Simulation summary

Formula; Symmetry; Case; Theory; Result; experiment
cristobalite-type BPO4; I-4; -; derived from a search for surface states (r2SCAN); bulk bandgap retention at the surface with a semilocal functional 81 %; -
Fe3P; I-4; -; r2SCAN; "largest atom-resolved magnetic moment 2.67 μ_B; magnetization 1.79 T; unsigned degree of spin polarisation at EF 37 %; magnetic energy difference ΔE = E_other − EFM (lowest-energy other order) 49 meV per magnetic atom"; ordered moment 1.84 μB (Fe3P type, for Fe, Fe(II) site, neutron diffraction), saturation magnetisation 1.19 T (tetragonal, 293 K)
Nb5In2 intermetallic; #139; -; r2SCAN+rVV10; "ρ_calc 8.73 g/cm^3; signed distance to the hull of all other phases (positive above) 21 meV per atom; energy of cohesion 5.67 eV atom⁻¹; density of states at the Fermi level 0.57 per eV per atom"; -
Sc2O2(TeO3); P21/c; -; r2SCAN; "ρ_calc 4.46 g/cm^3; signed distance to the hull of all other phases (positive above) 10 meV per atom; energy of cohesion 5.90 eV atom⁻¹"; -
silver magnesium oxide (AgMg31O32); #123; -; r2SCAN0; cell volume per atom 9.2 A^3/atom; -
manganese cobalt germanide (Mn2CoGe5); #118; -; r2SCAN; mean formation energy of a set of vacancies 0.30 eV; -
Ag2C3Se3; #2; -; r2SCAN; enthalpy of formation 0.21 eV atom⁻¹; -
Sr15CaGe16O48; Fm-3m; -; r2SCANh; "calculated band gap including spin-orbit coupling 2.03 eV; ρ_calc 6.28 g/cm^3; signed distance to the hull of all other phases (positive above) 83 meV per atom"; -
yttrium iridium germanide (Y2IrGe2); #12; -; HSE06; "ρ_calc 8.30 g/cm^3; signed distance to the hull of all other phases (positive above) -13 meV per atom"; -
titanium sulfide (Ti2S); #58; -; a learned potential, Reuss's bound at 300 K, on a structure that the potential relaxed and DFT didn't; MLFF Reuss bound on the bulk modulus at T = 300 K 145.9 GPa; -
strontium indium fluoride (Sr2InF7); #14; -; r2SCAN; calculated energy gap 6.03 eV; -
CaAgBi; P63mc; -; r2SCAN+rVV10; cell volume per atom 26.1 A^3/atom; -
GeNbTe6; C2/m; (40-1) surface; r2SCAN+D4; work function 4.31 eV; -
praseodymium dysprosium indium oxide (Pr17Dy6InO36); #1; -; r2SCAN; "ρ_calc 6.68 g/cm^3; signed distance to the hull of all other phases (positive above) 17 meV per atom"; -
LaNiSn2 intermetallic; #63; -; r2SCAN+rVV10; "elastic shear modulus 41 GPa; Young modulus 107 GPa"; -
PuNi2Ga intermetallic; #51; -; r2SCAN+rVV10; enthalpy of formation -0.42 eV atom⁻¹; -